First-principles data

Formula  Symmetry  System  Functional  Volume [Å³ per atom]
tetragonal TaRhCoZn  I$\bar{4}$m2  at p = 10 GPa  DFT-HSE06  13.0